First-principles data

Pt2GeO6 in C2/m | r2SCAN+SOC | spin-orbit-induced spin splitting in the valence band: 0.00 meV | valence-band spin-splitting coefficient α: 0.00 eV Å | spin-splitting energy ΔE (CB): 0.00 meV | conduction-band spin-splitting constant α: 0.00 eV Å
K2InAsCl6 in R3 | r2SCAN+SOC | spin-orbit-induced spin splitting in the valence band: 0.00 meV | CB split-off energy: 0.28 eV | spin-splitting energy ΔE (CB): 0.00 meV | conduction-band spin-splitting constant α: 0.21 eV Å
La4Cu6MgS10 in P-1 | r2SCAN+SOC | spin-orbit-induced spin splitting in the valence band: 0.00 meV | valence-band spin-splitting coefficient α: 0.00 eV Å | spin-splitting energy ΔE (CB): 0.00 meV | conduction-band spin-splitting constant α: 0.00 eV Å
Tl2HgGeTe4 in I-42m | r2SCAN+SOC | spin-orbit-induced spin splitting in the valence band: 0.00 meV | valence-band spin-splitting coefficient α: 0.11 eV Å | spin-splitting energy ΔE (CB): 10 meV
Ba2CdUO6 in C2/m | r2SCAN+SOC | spin-orbit-induced spin splitting in the valence band: 0.00 meV | valence-band spin-splitting coefficient α: 0.00 eV Å | spin-splitting energy ΔE (CB): 0.00 meV | conduction-band spin-splitting constant α: 0.00 eV Å
K2CaCdBi2 in Ibam | r2SCAN+SOC | spin-orbit-induced spin splitting in the valence band: 0.00 meV | valence-band spin-splitting coefficient α: 0.00 eV Å | spin-splitting energy ΔE (CB): 0.00 meV | conduction-band spin-splitting constant α: 0.00 eV Å
Ag2ZrF6 in P21/c | r2SCAN+SOC | spin-orbit-induced spin splitting in the valence band: 0.00 meV | valence-band spin-splitting coefficient α: 0.00 eV Å | spin-splitting energy ΔE (CB): 0.00 meV | conduction-band spin-splitting constant α: 0.00 eV Å
Sr2CaPN in P4/mmm | r2SCAN+SOC | spin-orbit-induced spin splitting in the valence band: 0.00 meV | valence-band spin-splitting coefficient α: 0.00 eV Å | spin-splitting energy ΔE (CB): 0.00 meV | conduction-band spin-splitting constant α: 0.00 eV Å
LiInAl2Cl8 in P-3m1 | r2SCAN+SOC | spin-orbit-induced spin splitting in the valence band: 0.00 meV | valence-band spin-splitting coefficient α: 0.00 eV Å | spin-splitting energy ΔE (CB): 0.00 meV | conduction-band spin-splitting constant α: 0.00 eV Å
KH3F4 in R-3c | r2SCAN+SOC | spin-orbit-induced spin splitting in the valence band: 0.00 meV | valence-band spin-splitting coefficient α: 0.00 eV Å | spin-splitting energy ΔE (CB): 0.00 meV | conduction-band spin-splitting constant α: 0.00 eV Å
C16H13Cl2N3S in C2/c | r2SCAN+SOC | spin-orbit-induced spin splitting in the valence band: 0.00 meV | valence-band spin-splitting coefficient α: 0.00 eV Å | spin-splitting energy ΔE (CB): 0.00 meV | conduction-band spin-splitting constant α: 0.00 eV Å
Y3Ag3ZrTe8 in R-3m | r2SCAN+SOC | spin-orbit-induced spin splitting in the valence band: 0.00 meV | valence-band spin-splitting coefficient α: 0.00 eV Å | spin-splitting energy ΔE (CB): 0.00 meV | conduction-band spin-splitting constant α: 0.00 eV Å
Mg2Si5N8 in Cc | r2SCAN+SOC | spin-orbit-induced spin splitting in the valence band: 0.00 meV | spin-splitting energy ΔE (CB): 0.00 meV
OsO3F2 in P21/c | r2SCAN+SOC | spin-orbit-induced spin splitting in the valence band: 0.00 meV | valence-band spin-splitting coefficient α: 0.00 eV Å | spin-splitting energy ΔE (CB): 0.00 meV | conduction-band spin-splitting constant α: 0.00 eV Å
Bi2Mo2O7(TeO3)2 in P-1 | r2SCAN+SOC | spin-orbit-induced spin splitting in the valence band: 0.00 meV | valence-band spin-splitting coefficient α: 0.00 eV Å | spin-splitting energy ΔE (CB): 0.00 meV | conduction-band spin-splitting constant α: 0.00 eV Å
TiSn2Se6 in C2/m | r2SCAN+SOC | spin-orbit-induced spin splitting in the valence band: 0.00 meV | valence-band spin-splitting coefficient α: 0.00 eV Å | spin-splitting energy ΔE (CB): 0.00 meV | conduction-band spin-splitting constant α: 0.00 eV Å
BaZrSe3 in Pnma | r2SCAN+SOC | spin-orbit-induced spin splitting in the valence band: 0.00 meV | valence-band spin-splitting coefficient α: 0.00 eV Å | spin-splitting energy ΔE (CB): 0.00 meV | conduction-band spin-splitting constant α: 0.00 eV Å
RbTl2Rh3F12 in R-3m | r2SCAN+SOC | spin-orbit-induced spin splitting in the valence band: 0.00 meV | valence-band spin-splitting coefficient α: 0.00 eV Å | spin-splitting energy ΔE (CB): 0.00 meV | conduction-band spin-splitting constant α: 0.00 eV Å
BiICl2 in C2/m | r2SCAN+SOC | spin-orbit-induced spin splitting in the valence band: 0.00 meV | valence-band spin-splitting coefficient α: 0.00 eV Å | spin-splitting energy ΔE (CB): 0.00 meV | conduction-band spin-splitting constant α: 0.00 eV Å
NaCuHf2Se5 in Cmcm | r2SCAN+SOC | spin-orbit-induced spin splitting in the valence band: 0.00 meV | valence-band spin-splitting coefficient α: 0.00 eV Å | spin-splitting energy ΔE (CB): 0.00 meV | conduction-band spin-splitting constant α: 0.00 eV Å
NH4F·NH3 in Pca21 | r2SCAN+SOC | spin-orbit-induced spin splitting in the valence band: 0.00 meV | spin-splitting energy ΔE (CB): 0.00 meV
C2H9N4O4P in Cc | r2SCAN+SOC | spin-orbit-induced spin splitting in the valence band: 0.00 meV | spin-splitting energy ΔE (CB): 0.00 meV
Ca2MgWO6 in P21/c | r2SCAN+SOC | spin-orbit-induced spin splitting in the valence band: 0.00 meV | valence-band spin-splitting coefficient α: 0.00 eV Å | spin-splitting energy ΔE (CB): 0.00 meV | conduction-band spin-splitting constant α: 0.00 eV Å
Ba2Cu2ZrSe5 in C2/m | r2SCAN+SOC | spin-orbit-induced spin splitting in the valence band: 0.00 meV | valence-band spin-splitting coefficient α: 0.00 eV Å | spin-splitting energy ΔE (CB): 0.00 meV | conduction-band spin-splitting constant α: 0.00 eV Å
Rb2ZrBr4F2 in C2/m | r2SCAN+SOC | spin-orbit-induced spin splitting in the valence band: 0.00 meV | valence-band spin-splitting coefficient α: 0.00 eV Å | spin-splitting energy ΔE (CB): 0.00 meV | conduction-band spin-splitting constant α: 0.00 eV Å
LaAl3O6 in C2/c | r2SCAN+SOC | spin-orbit-induced spin splitting in the valence band: 0.00 meV | valence-band spin-splitting coefficient α: 0.00 eV Å | spin-splitting energy ΔE (CB): 0.00 meV | conduction-band spin-splitting constant α: 0.00 eV Å
Ag2SiF6 in C2/m | r2SCAN+SOC | spin-orbit-induced spin splitting in the valence band: 0.00 meV | valence-band spin-splitting coefficient α: 0.00 eV Å | spin-splitting energy ΔE (CB): 0.00 meV | conduction-band spin-splitting constant α: 0.00 eV Å
C10H8N2O4 in C2/c | r2SCAN+SOC | spin-orbit-induced spin splitting in the valence band: 0.00 meV | valence-band spin-splitting coefficient α: 0.00 eV Å | spin-splitting energy ΔE (CB): 0.00 meV | conduction-band spin-splitting constant α: 0.00 eV Å
Cu2HfSe2S in C2/m | r2SCAN+SOC | spin-orbit-induced spin splitting in the valence band: 0.00 meV | valence-band spin-splitting coefficient α: 0.00 eV Å | spin-splitting energy ΔE (CB): 0.00 meV | conduction-band spin-splitting constant α: 0.00 eV Å
Rb2Na3CuAs2 in P63/mmc | r2SCAN+SOC | spin-orbit-induced spin splitting in the valence band: 0.00 meV | valence-band spin-splitting coefficient α: 0.00 eV Å | spin-splitting energy ΔE (CB): 0.00 meV | conduction-band spin-splitting constant α: 0.00 eV Å
C16H28O2S2Si4 in P-1 | r2SCAN+SOC | spin-orbit-induced spin splitting in the valence band: 0.00 meV | valence-band spin-splitting coefficient α: 0.00 eV Å | spin-splitting energy ΔE (CB): 0.00 meV | conduction-band spin-splitting constant α: 0.00 eV Å
GaAlSe2 in I4/mcm | r2SCAN+SOC | spin-orbit-induced spin splitting in the valence band: 0.00 meV | valence-band spin-splitting coefficient α: 0.00 eV Å | spin-splitting energy ΔE (CB): 0.00 meV | conduction-band spin-splitting constant α: 0.00 eV Å